Computed values

1. BaBi2O6 (11-20) (P-31m), 11.2 Å film: r2SCAN+D4 calculated band gap 1.5 eV; vs lab value: bulk BaBi2O6 (P-31m): optical gap 2.6 eV (diffuse reflectance)
2. TiCoAl (Cmcm), (010) surface, 10.4 Å film: r²SCAN calculated band gap 0.0 eV
3. GaO (001) (P4_12_12), 11.2 Å film: HSE06 calculated band gap 0.0 eV
4. RhNiP (P4/nmm): HSE06 calculated band gap 0.0 eV
5. Ir2Si (001) (Pnma), 7.6 Å film: r2SCAN+SOC calculated band gap 0.0 eV
6. SrNiF4, (010) thin film, about 7 Å thick (on the ordered crystal's own axes), with Cl for the outermost F: HSE06 calculated band gap 4.8 eV
7. TiMo2NbC4 (010) (C2/m), 7.7 Å film: HSE06 calculated band gap 0.0 eV
8. Hf2TiSnTe6S2 (P2/m): HSE06+D3(BJ) calculated band gap 0.0 eV
9. HgTl4S2 (100) (P-1), 3.9 Å film: HISS+SOC calculated band gap 1.9 eV
10. VMoPd (P4/nmm): vdW-DF2 calculated band gap 0.0 eV
11. ordered SrMg0.5Zn0.5 (110) (P4/mmm), 5.5 Å film: HSE06 calculated band gap 0.0 eV
12. InAl2As3 (Pmn21), (100) surface, 4.1 Å film: GW (G0W0@r2SCAN) calculated band gap 3.3 eV
13. SrAgCu (I-4m2): HSE06 calculated band gap 0.0 eV
14. MgMnP (P4/nmm), (100) surface, 5.6 Å film: HSE06 calculated band gap 0.0 eV
15. SrMg2I6 (C2/m): HSE06+D3 calculated band gap 4.4 eV
16. Ru2Co3, (100) film, about 11 Å thick ({211} on the underlying cubic axes): HISS calculated band gap 0.0 eV
17. RuNiCuAl2 (110) (I4mm), 4.2 Å film: HSE06 calculated band gap 0.0 eV
18. Y3NiIn5 (10-10) (P-62m), 6.4 Å film: HSE06 calculated band gap 0.0 eV
19. YbPt3 (111) (Pm-3m), 9.3 Å film: HISS calculated band gap 0.0 eV
20. Li2NiO2 (P-3m1): HSE12s calculated band gap 6.1 eV
21. Rb2CdZn2S4 (C2/m), (010) surface, 5.8 Å film: HSE06 calculated band gap 1.4 eV
22. Ni2CuSn4 (10-11) (R-3m), 7.1 Å film: PBEsol calculated band gap 0.0 eV
23. CoNi (R-3m), (10-11) surface, 8.5 Å film: HSE06 calculated band gap 0.0 eV
24. Li4HfTi3Rh4Pb4 (P-43m): EV93 calculated band gap 1.1 eV
25. La2Pd4InAl (P-3m1): PBEsol calculated band gap 0.0 eV
26. Hf5Cr3Zn4N4 (Cm): HSE06 calculated band gap 0.0 eV
27. Ru2BiPb3 (C2/m): PBEsol calculated band gap 0.0 eV
28. Ca5Ag (P4/mmm), (110) surface, 5.3 Å film: PBEsol calculated band gap 0.0 eV
29. La4AgIn (110) (P4/mmm), 11.1 Å film: HSEsol calculated band gap 0.0 eV
30. Fe2IrRh6 (001) (C2/m), 12.9 Å film: HSE06 calculated band gap 0.0 eV
31. Cu3Ge (0001) (P6_3/mmc), 12.5 Å film: HSE06 calculated band gap 0.0 eV
32. Ag7Cu3 (P4/mmm): HSE06 calculated band gap 0.0 eV